Simulation summary

r2SCAN run on orthorhombic TaGa (No. 65) finished: energy of formation = -0.2 eV per atom
r2SCAN run on tetragonal Tl3In5Se8 (No. 89) finished: energy of formation = -0.6 eV per atom
r2SCAN run on monoclinic Sc5O2 (No. 12) finished: energy of formation = -1.8 eV per atom
r²SCAN+rVV10 run on alpha-selenium(IV) oxide finished: energy of formation = -0.8 eV per atom [expt.: formation enthalpy -226 kJ/mol]
r²SCAN+rVV10 run on trigonal K1.5Na0.5SeO4 finished: energy of formation = -1.6 eV per atom
revTPSS run on tetragonal TbTiNi (No. 129) finished: energy of formation = -0.3 eV per atom
r2SCAN run on tetragonal Rh2Ir3 (No. 139) finished: energy of formation = 0.0 eV per atom
r2SCAN run on TaFeSi (Pnma) finished: energy of formation = -0.5 eV per atom
r2SCAN run on tetragonal Zr2N (No. 136) finished: energy of formation = -1.4 eV per atom
r2SCAN run on Mg2Ir5SiB2 (P4/mbm) finished: energy of formation = -0.7 eV per atom
r2SCAN run on trigonal Mn2Co3Si (No. 164) finished: energy of formation = -0.4 eV per atom
r2SCAN run on tetragonal FeCo3Al2 (No. 123) finished: energy of formation = -0.4 eV per atom
r2SCAN run on orthorhombic zirconium disilicide (No. 63) finished: energy of formation = -0.7 eV per atom [expt.: formation enthalpy -159 kJ/mol (C49, 298 K)]
r2SCAN run on orthorhombic lanthanum scandate (No. 62) finished: energy of formation = -3.8 eV per atom
r2SCAN run on rhombohedral Hf2CN (No. 166) finished: energy of formation = -1.6 eV per atom
r²SCAN+rVV10 run on rhombohedral CdGa4As4S (No. 160) finished: energy of formation = -0.5 eV per atom